{"compound": "HfFe₄Co", "space_group": "F4̄3m", "method": "r2SCAN", "total magnetic moment per atom [μ_B/atom]": 1.8}
{"compound": "YAlSi", "space_group": "I4₁md", "method": "r2SCAN", "total magnetic moment per atom [μ_B/atom]": 0.0}
{"compound": "Na2MgSi5O12", "space_group": "C2", "method": "r2SCAN", "total magnetic moment per atom [μ_B/atom]": 0.0}
{"compound": "TlCaI₃", "space_group": "Pnma", "method": "r2SCAN+rVV10", "total magnetic moment per atom [μ_B/atom]": 0.0}
{"compound": "Ag₂VO₄", "space_group": "P1̄", "method": "r2SCAN", "total magnetic moment per atom [μ_B/atom]": 0.0}
{"compound": "Li₂CrF₆", "space_group": "P4₂/mnm", "method": "r2SCAN+rVV10", "remark": "the magnetic order is undecided", "total magnetic moment per atom [μ_B/atom]": 0.2}
{"compound": "Li₂Ba₃Cd₂S₆", "space_group": "R3̄m", "method": "r2SCAN+rVV10", "total magnetic moment per atom [μ_B/atom]": 0.0}
{"compound": "Sc₂Nb₃Si₄", "space_group": "P2₁/c", "method": "PBE", "total magnetic moment per atom [μ_B/atom]": 0.0}
{"compound": "Ba₄SnTeS₄", "space_group": "P4/nmm", "method": "r2SCAN", "total magnetic moment per atom [μ_B/atom]": 0.0}
{"compound": "LiBaBi", "space_group": "Pnma", "method": "r2SCAN+rVV10", "total magnetic moment per atom [μ_B/atom]": 0.0}
{"compound": "copper iron diselenide", "space_group": "R3m", "method": "r2SCAN", "total magnetic moment per atom [μ_B/atom]": 0.0}
{"compound": "Na4Pd9Sn3", "space_group": "Pm-3m", "method": "r2SCAN", "total magnetic moment per atom [μ_B/atom]": 0.0}
{"compound": "K4PbMnTe4", "space_group": "I-4", "method": "PBE", "total magnetic moment per atom [μ_B/atom]": 0.0}
{"compound": "Rb2PdBr4", "space_group": "Cmce", "method": "r2SCAN+rVV10", "total magnetic moment per atom [μ_B/atom]": 0.0}
{"compound": "tetragonal TlS", "space_group": "I4/mcm", "method": "r2SCAN+rVV10", "total magnetic moment per atom [μ_B/atom]": 0.0}
{"compound": "Er₃Cu₄Sn₄", "space_group": "Immm", "method": "PBE", "remark": "4f moments left out", "total magnetic moment per atom [μ_B/atom]": 0.0}
{"compound": "HfFe₃Co₈Al₄", "space_group": "Pm3̄m", "method": "r2SCAN", "total magnetic moment per atom [μ_B/atom]": 1.0}
{"compound": "CsSrBrCl2", "space_group": "Cmcm", "method": "r2SCAN+rVV10", "total magnetic moment per atom [μ_B/atom]": 0.0}
{"compound": "K₄Mn₇As₆", "space_group": "P4̄m2", "method": "r2SCAN", "total magnetic moment per atom [μ_B/atom]": 0.3}
{"compound": "Sc₂Ir₅GeB₂", "space_group": "P4/mbm", "method": "PBE", "total magnetic moment per atom [μ_B/atom]": 0.0}
{"compound": "LaPt₄Cd", "space_group": "P4/mmm", "method": "r2SCAN", "total magnetic moment per atom [μ_B/atom]": 0.0}
{"compound": "RbRuOF₄", "space_group": "P4/mmm", "method": "r2SCAN", "total magnetic moment per atom [μ_B/atom]": 0.0}
{"compound": "thorium nitride fluoride", "space_group": "P6₃mc", "method": "HSE06", "total magnetic moment per atom [μ_B/atom]": 0.0}
{"compound": "Rb2PtBr5", "space_group": "P4/mmm", "method": "r2SCAN+rVV10", "total magnetic moment per atom [μ_B/atom]": 0.0}